Simulation summary

With PBEsol, we obtain for antiperovskite rubidium auride oxide a speed of sound (longitudinal, polycrystalline) of 2.602 km/s, a S-wave velocity of the polycrystalline material of 1.473 km/s and a ΘD (elastic) of 152.4 K.
With PBE+D3(BJ), we obtain for Hf2ZrVSe8 (P-3m1) a net magnetic moment μ of 0.1 μB per atom.
With vdW-DF-cx, we obtain for rhombohedral LiMg (R-3m, no. 166) an electronic density of states near the Fermi level (within about 0.2 eV) of 0.407 states/eV per atom and a Fermi velocity averaged over the Fermi surface of 9.043 10⁵ m/s.
With PBEsol, we obtain for tetragonal Ga2PN (P-4m2, no. 115) (P222 order) an E − E(P-4m2 ordering) of -0.030 meV atom⁻¹.
Calculations on Si3GeO8 (R-3) (-1.5% biaxial strain in the (0001) plane) with rev-vdW-DF2 yield an electron band mass of 0.38 mₑ.
Calculations on tetragonal NaTiNb2O6 (P4/mmm, no. 123) with PBE yield an atomic volume of 13 Å³/atom.
With optB88-vdW, we obtain for trigonal WMo3S4Se4 (P3m1, no. 156) (-1% biaxial strain in the (0001) plane) a theoretical bandgap of 0.7 eV.
Calculations on cubic ordered Mg0.5Zn0.5O (Fd-3m, no. 227) with r2SCAN+rVV10 (remark: doubtful: it includes the strain energy of another functional's geometry) yield a ΔHf of -2.4 eV/atom.
With PBEsol, we obtain for hexagonal PdFe (P-6m2, no. 187) a net magnetic moment μ of 1.6 μB per atom. As measured, PdFe (disordered fcc, Fm-3m) has a saturation moment per atom of 1.5 μB (298 K, atomically disordered).
Calculations on tetragonal YIn2AlN4 (I-4m2, no. 119) with PET-OMAD-S (machine-learned potential) yield an atomic volume of 12 Å³/atom.
Calculations on tetragonal La2Ag2Ge3O10 (I4/mmm, no. 139) with r2SCAN+rVV10 (remark: doubtful: it includes the strain energy of another functional's geometry) yield a ΔHf of -2.2 eV/atom.
With r2SCAN+D3(BJ), we obtain for trigonal ordered GaSe0.625S0.375 (P3m1, no. 156) (+1% biaxial strain in the (0001) plane) a strain component in the direction normal to (0001) of -0.535 %.
Calculations on rhombohedral Zn2SnGeO6 (R3, no. 146) (+1.6% biaxial strain in the (0001) plane) with HSE06@PBE yield a theoretical bandgap of 3.1 eV.
With PBE0, we obtain for CuAu-ordered Ga2SbAs (P-4m2) a theoretical bandgap of 1.3 eV. Experimentally, GaAs0.5Sb0.5 (alloy, F-43m) has a band gap of 0.81 eV.
With SCAN, we obtain for bcc Fe (Im-3m) an elastic stiffness constant C12 of 170.7 GPa, an elastic stiffness constant C44 of 42.15 GPa, a maximum atom-resolved spin moment of 2.580 μB, a Hill-averaged Poisson ratio of 0.435, a speed of sound (longitudinal, polycrystalline) of 5.077 km/s and a S-wave velocity of the polycrystalline material of 1.720 km/s. As measured, it has a C12 of 135 GPa (single crystal, 293 K), a C44 of 117 GPa (bcc), an ordered moment of 2.2 μB (for Fe, polarized neutron diffraction), a Poisson's ratio of 0.291 (bcc), a longitudinal speed of sound of 5900 m/s (298 K) and a transverse speed of sound of 3.24 km/s (α, 298 K).
With LAK, we obtain for tetragonal SrCrSi2 (I4/mmm, no. 139) (at 4 GPa) an electronic density of states near the Fermi level (within about 0.2 eV) of 0.453 states/eV per atom.
With MACE-MPA-0 (machine-learned potential), we obtain for a free-standing 2D crystal of Mo3Nb2VS12 (-3% biaxial strain in its plane) an E_strained − E_unstrained of 30.65 meV atom⁻¹ and an average in-plane stress (tensile positive) of -5.784 N/m.
With r2SCAN, we obtain for RbAgF3 (Pm-3m) (+1% uniaxial strain along [111]) a lowest zone-center optical phonon frequency (negative if imaginary) of 73.94 cm^-1.
With PW91, we obtain for a free-standing 2D crystal of gallium monotelluride (on the lattice of GaSe) (remark: doubtful) a mh* (harmonic average over directions) of 0.171 mₑ.
With PET-OMat-S (machine-learned potential), we obtain for hexagonal ZrWN2 (P-6, no. 174) (-2% biaxial strain in the (0001) plane) an E_strained − E_unstrained of 17.28 meV atom⁻¹ and an average in-plane stress (σxx + σyy)/2 (tensile > 0) of -11.87 GPa.
Calculations on orthorhombic HfPtSi2 (Pmmm, no. 47) with LDA yield a theoretical bandgap of 0.0 eV.
With rigid-ion Morse (force field), we obtain for orthorhombic Ba3Ti2SnO9 (Pmm2, no. 25) (+1.5% uniaxial strain along [010]) (remark: doubtful) an atomic volume of 13 Å³/atom.
Calculations on monoclinic MnZnS2 (Cm, no. 8) (+0.75% biaxial strain in the (010) plane) with PW91 yield a net magnetic moment μ of 0.0 μB per atom.
With PBEsol, we obtain for trigonal dimagnesium silicate (P-3m1, no. 164) (+2% uniaxial strain along [0001]) a lowest zone-center optical phonon frequency (negative if imaginary) of 139.9 cm^-1.